Computed values

| Crystal | System | Theory | Remark | ⁹¹Zr nuclear quadrupole coupling constant (NQCC) [MHz] |
|---|---|---|---|---|
| baddeleyite (zirconia) | complex formed by a fluorine-for-oxygen substitution and a titanium-for-zirconium substitution (F(O)–Ti(Zr)), charge 0, spin 1/2, on the O site with 3 Zr at a mean 2.09 Å, about C1 symmetry, nucleus: Zr with 7 O at 2.06 to 2.29 Å, 3.38 Å from the atom with the most spin | DD-PBE0 on HSE06 geometries | not checked against measurements | -20.9 |